r2SCAN+rVV10 predicts that the reaction AlCl3 → AlCl2* + Cl* (dissociative adsorption) on bare Ta(110) facet (surface cell area 1.23 nm²) (remark: this method missed its lab check on barriers; no saddle was found) has a forward barrier from the beginning of the reaction path of 0.00 eV.
LAK on r2SCAN geometries predicts that an O atom (bonded to 4 In; 2.54 Å from the defect) at an O vacancy (charge +2; the missing O was bonded to 4 In; nearest metals In at 2.3 Å, In at 2.5 Å, In at 2.6 Å, In at 2.9 Å and In at 3.2 Å) in non-crystalline In–Ga–Zn oxide with [In]:[Ga]:[Zn] = 3:2:1 (remark: such values missed their lab check; a learned potential made the glass) has a ¹⁷O quadrupolar coupling constant C_Q of -1.07 MHz.
r2SCAN+rVV10 predicts that the reaction ZnEt2 → ZnEt* + Et* (dissociative adsorption) on monolayer MoS2, with one top S in 16 missing (surface cell area 1.40 nm²) (remark: not checked against measurements; a structure isn't fully relaxed) has an energy of the product relative to the separated reactants of 0.47 eV.
r2SCAN+rVV10//rev-vdW-DF2 gives CH3CH(CH3)OH adsorbed on Ru(0001) with a precoverage of 4.9 C2H5 nm⁻² (1.02 nm² surface supercell) (remark: the same calculation in rev-vdW-DF2 missed its lab check on clean surfaces; the layer has a lower arrangement that the search missed; the search may have missed a lower arrangement of the layer) a ΔE_ads (negative for stable adsorption) of -0.79 eV and an adsorption energy relative to that on the clean surface (positive = destabilized) of 0.32 eV.